With HSE, we obtain for YCuSn (space group P6_3mc) an atomic volume of 21.6 Å³ per atom.
With GFN1-xTB (tight binding), we obtain for GaAl2P3 (space group P3m1) (+3% uniaxial strain along [0001]) an atomic volume of 22.2 Å³ per atom.
With GGA-PBEsol, we obtain for Fe5W3 (space group R32) an atomic volume of 12.4 Å³ per atom.
With r²SCAN, we obtain for Sc3CdGa2 (space group P4/mmm) an atomic volume of 19.6 Å³ per atom.
With rVV10, we obtain for H (space group P6_3/mmc) (at 1 GPa) (remark: doubtful: two programs disagree under rVV10) an atomic volume of 8.3 Å³ per atom.
Calculations on ordered Mg0.2Cd0.8S0.2Se0.8 (space group R3m) with HSE yield an atomic volume of 27.7 Å³ per atom.
With PET-OMAD-S (machine-learned potential), we obtain for CuHg2GaSe4 (space group I-42m) an atomic volume of 24.9 Å³ per atom.
With PET-OMAD-S (machine-learned potential), we obtain for In6GaSb2As5 (space group R3m) an atomic volume of 29.2 Å³ per atom.